DFT results

Ti4In2BN [P-3m1] / r²SCAN / color coordinate L*: 77 / CIELAB a*: 0.00 / CIE 1976 b* coordinate: 2 / colour coordinate C* (CIELAB): 2
ZnPd8Sr3 [#160] / r²SCAN / color coordinate L*: 78 / CIELAB a*: 3 / CIE 1976 b* coordinate: 3 / colour coordinate C* (CIELAB): 5